Computed values

Ga4Al2PSb5 [P3m1] by HSE06 -> heat of formation -0.26 eV/atom
ordered GaTe0.75Se0.25 [P3m1], at a pressure of 6 GPa by PET-OMat-S+D3(BJ) (machine-learned potential) -> wavenumber of the lowest-lying optical phonon at the Brillouin zone centre (negative if imaginary) 31.59 1/cm
LaInTe2 [Amm2] by LDA -> Hill shear modulus 33.18 GPa, Hill-averaged Young's modulus 83.61 GPa, Poisson's ratio (Hill) 0.260, aggregate compressional wave velocity V_P 3.763 km/s, speed of sound (shear waves, polycrystal) 2.144 km/s, Debye temperature Θ_D from the average sound velocity 230.2 K
Ti4RuPd [P4/mmm], -2% biaxial strain in the (001) plane by PET-MAD-S 1.6 (machine-learned potential) (remark: without LO-TO splitting) -> highest-frequency Γ mode without LO–TO splitting 317 1/cm